Within r2SCAN on HSE06 geometries, a pair made of a substitutional F impurity at the C site and a substitutional Ti impurity at the Si site in 4H-carborundum (4H polytype, charge 0, spin 1/2, on the hexagonal site of Si and the quasi-cubic site of C, about Cs symmetry, nucleus: F with 1 Si at 1.62 Å and 1 Ti at 2.02 Å, part of the defect, 2.02 Å from the atom with the most spin) (remark: in a test radical the isotropic part was over 25% off the all-electron value) is found to have an a<sub>iso</sub>(¹⁹F) of 90.8 MHz and an anisotropic hf coupling A<sub>aniso</sub> of ¹⁹F (A∥ = A<sub>iso</sub> + 2A_aniso) of 64.9 MHz.